Calculations on NbNi on amorphous Al2O3 with r²SCAN (remark: a learned potential made the glass) yield a work function of the parted electrode of 4.01 eV and a unrelaxed work of separation of 2.23 J/m².
With r²SCAN, we obtain for PdSn deposited on a-Al$_2$O$_3$ (remark: a learned potential made the glass) a work function of the parted electrode of 4.36 eV and a unrelaxed work of separation of 0.347 J/m².
With r²SCAN, we obtain for Pt deposited on a-HfSiO$_4$ (remark: a learned potential made the glass) a work function of the parted electrode of 5.33 eV and a unrelaxed work of separation of 0.649 J/m².
Calculations on Ti3Sb on amorphous Al2O3 with r²SCAN (remark: a learned potential made the glass) yield a work function of the parted electrode of 3.79 eV and a unrelaxed work of separation of 1.12 J/m².